Calculations on a Cu_In center in bixbyite In2O3 (charge -1, spin 1/2, on the In site with 6 O at a mean 2.19 Å, about C2 symmetry, nucleus: O with 3 In at 2.07 to 2.14 Å, 2.43 Å from the atom with the most spin, mean of 2 alike) with PBEsol on HSE06 geometries (remark: the sign means little, as η is near 1) yield a quadrupole coupling eQVzz/h of ¹⁷O of 2.07 MHz.

With rev-vdW-DF2, we obtain for the decomposition of surface-bound BF3 to surface-bound BF2 and fluorine adatom on Mo(110) a B-F distance in the transition state (breaking bond) of 1.83 Å, a magnitude of the transition state's imaginary frequency (rigid slab) of 261 cm-1, a net Bader charge on the adsorbate in the transition state of -1.02 e and a zero-point correction to the forward barrier of -0.04 eV.

With LAK on r2SCAN geometries, we obtain for a hydroxyl's H at an O vacancy holding two H (charge +2) in amorphous InGaZnO_x (In/Ga/Zn molar ratio 1/1/4) (remark: such values missed their lab check, which had only other elements; a learned potential made the glass) a size of the quadrupole coupling C_Q of ²H (mean over 4 sites) of 0.261 MHz, a size of the quadrupole coupling C_Q of ²H (lowest of 4 sites) of 0.245 MHz, a size of the quadrupole coupling C_Q of ²H (highest of 4 sites) of 0.273 MHz and a scatter (1σ) of the size of the quadrupole coupling C_Q of ²H (over 4 sites) of 0.012 MHz.

With r2SCAN on r2SCAN+rVV10 geometries, we obtain for a Ge atom (in Cl3Ge; bonded to 3 Cl, and to Co of the surface) of reacted GeCl4 (split into Cl3Ge (on Co and Si) and Cl (on Co and Si)) on pristine CoSi2(111) terminated by a complete Si–Co–Si triple layer (surface coverage 0.91 nm⁻²) (remark: other products may be lower) a Bader charge of Ge (ground state) of 1.17 e, a Bader charge of Ge (with the core hole, counting its charge) of 1.03 e and an adsorbate's gain of Bader electrons with the core hole (which overstates the charge transfer) of 0.96.

Calculations on polar orthorhombic (Pca21) ZrO2 with Gd on 6.25% of the cation sites and compensating vacancies on 1.56% of the O sites (+2% biaxial strain relative to the polar phase's (001) plane, lowest-energy orientation for this phase, one Zr30Gd2O63 SQS cell) with PBEsol (remark: not checked against measurements) yield a shortest edge of the pseudocubic cell of 5.014 Å, a middle edge of the pseudocubic cell of 5.178 Å and a longest edge of the pseudocubic cell of 5.368 Å.

Calculations on the breaking of the Ta-O bond in a cluster model of Ta2O5, TaO(OH)2-OTaO(OH)2, on reaction with NH3 in the aqueous phase (3 additional explicit water molecules, 1 M etchant, pathway in which the metal first binds the incoming group) with r2SCAN-D4/SMD//B3LYP-D4 (remark: this method missed its lab check; the change with temperature is unreliable; the metal has fewer neighbors than in many solids, so may react far more easily than its film; the metal may hold too few waters; ωB97M-V's barriers on metals are below measured ones; forms with a further bridge, which can be much lower, were left out) yield a log10 of the Eyring rate per bond in s⁻¹ (80 °C, 1 mol/L of etchant) of 2.6.

Calculations on the splitting of CHCHCH* into C2H2* and CH* on the NiSi2(111) surface with silicon as the outermost layer with harmonic transition-state theory on r2SCAN+rVV10//rev-vdW-DF2 (remark: the same calculation in rev-vdW-DF2 missed its lab check on barriers) yield a log10 of the forward rate constant in s⁻¹ (200 °C) of -14.3, a log10 of the forward rate constant in s⁻¹ (300 °C) of -9.5, a log10 of the forward rate constant in s⁻¹ (400 °C) of -6.1 and a log10 of the backward rate constant in s⁻¹ (300 °C, per site at unit coverages) of 1.7.

With HSE06 on r2SCAN geometries, we obtain for a Zn atom (bonded to 4 O; 3.92 Å from the defect) at an O vacancy (charge 0; the missing O was bonded to 4 Zn; nearest metals Zn at 1.4 Å, Zn at 1.7 Å, Zn at 2.1 Å, Zn at 2.5 Å and Zn at 3.6 Å) in amorphous In-Zn oxide (In:Zn = 1:5) (remark: such values missed their lab check; a learned potential made the glass) a quadrupole coupling C_Q of ⁶⁷Zn of -24.4 MHz.

With a collision-limit estimate on ωB97M(2)//PBE0-D3(BJ), we obtain for the gas-phase reaction SiMe3(StBu) → SiMe3 + StBu (remark: not checked against measurements) a log10 of an upper bound on the high-pressure rate constant in s⁻¹ (200 °C) of -22.2, a log10 of an upper bound on the high-pressure rate constant in s⁻¹ (300 °C) of -15.0 and a log10 of an upper bound on the high-pressure rate constant in s⁻¹ (400 °C) of -9.8.

Calculations on an O atom (neighbours Ga at 1.88 Å (which has 4 O), Zn at 2.02 Å (3 O), Zn at 2.06 Å (5 O), In at 2.34 Å (3 O); 2.62 Å from the defect) at an O vacancy (charge 0; the missing O was bonded to 1 In, 1 Ga and 1 Zn; nearest metals In at 1.6 Å, Ga at 1.6 Å, Zn at 2.7 Å, Zn at 3.1 Å and Ga at 3.4 Å) in amorphous form of InGaZnO4 (broadening of 1 eV, energy axis shifted so the ZnO peak matches experiment) with LAK with a full core hole on r2SCAN geometries (remark: not checked against measurements; a learned potential made the glass) yield a peak cross-section of the O K-edge absorption (1st of 2 peaks) of 1.22 Mb and a peak cross-section of the O K-edge absorption (2nd of 2 peaks) of 0.57 Mb.

Calculations on the gas-phase reaction MoCl5(NEt2) → MoCl5 + NEt2 with ωB97M(2)//PBE0-D3(BJ) (remark: not checked against measurements) yield a bond dissociation enthalpy at 298 K of 153.3 kJ/mol.

With PBEsol, we obtain for B on Cu's site in Cu (Fm-3m) (remark: not checked against measurements) a formation energy relative to that of B's most stable site of 0.12 eV.

With PBEsol, we obtain for the asymmetric 61.9° grain boundary (1 -5 5)/(-7 -1 1) (Σ17) in fcc Al (remark: not checked against measurements; sensitive to the k-points) a grain boundary energy of 0.39 J/m².

With rev-vdW-DF2//r2SCAN+rVV10, we obtain for the reaction Zn(CO)* + 2 F* → Zn vacancy + ZnF2(CO)(g) at a top Zn atom (originally bonded to 4 F and 1 O) on fluorinated wurtzite ZnO(10-10), with 11.9 F per nm² (1.34 nm² cell) (remark: not checked against measurements; the surface is metastable, as it has a lower form) a desorption energy of the etch product of 2.25 eV.

With r2SCAN+rVV10, we obtain for a free-standing (011) slab of polar orthorhombic (Pca21) ZrO2 with 3 cation layers (bare slab, polar direction along c, face labels follow the polarization of the bulk-truncated structure) (remark: not checked against measurements; the film left that phase as it relaxed, and what it became depends on the search) an effective coordination number in cation layer 1 (counted from the polarization's positive face) of 4.7, an effective coordination number in cation layer 2 (counted from the polarization's positive face) of 5.5 and an effective coordination number in cation layer 3 (counted from the polarization's positive face) of 4.9.

Calculations on the gas-phase dissociative electron attachment e⁻ + LaCl2(OiPr) → LaCl2 + OiPr⁻ with B2GP-PLYP-D3(BJ)//ωB97X-D3(BJ) (remark: not checked against measurements) yield a thermochemical threshold energy at 0 K of 3.27 eV.